Computed values

Crystal & Symmetry & System & Theory & Minimum C-Si distance [Å] & Displacement of C from the ideal lattice site [Å] \\
\hline
NiSi & Pnma & Ge-C pair (Ge on Si's site and C off-centre on a vacant Ni site), MnP type structure, 96-site supercell, 3.41 Å apart, on lattice sites 3.93 Å apart, sharing 1 host neighbour, C beside 4 Si and 1 Ni & r2SCAN & 1.89 & 0.91 \\